At the ωB97X-D3(BJ) level, the transition state of the gas-phase ligand exchange VCl4 + Al(C2H5)3 → V(C2H5)Cl3 + Al(C2H5)2Cl (doublet path) shows a length of the breaking V–Cl bond of 2.18 angstrom, a MBO of the breaking V–Cl bond of 1.00, a length of the breaking Al–C bond of 1.98 angstrom, a MBO of the breaking Al–C bond of 0.97, a forming V–C bond length of 3.24 angstrom and a Mayer bond order between the bond-forming V and C atoms of 0.08.
According to ωB97X-D3(BJ), the bimolecular gas-phase exchange VOCl3 + Al(C2H5)3 → VO(C2H5)Cl2 + Al(C2H5)2Cl has a reacting V-Cl bond length in reactant 1 of 2.12 angstrom, a Mayer bond index for the V-Cl bond that reacts in the first reactant of 1.12, a V partial charge in the first reactant (Hirshfeld scheme) of 0.45 e, a r(Al-C) for the reacting bond of reactant 2 of 1.96 angstrom, a BO_Mayer(Al–C) of the reacting bond in reactant 2 of 1.03 and a Hirshfeld charge of the aluminum atom in the second reactant of 0.57 e.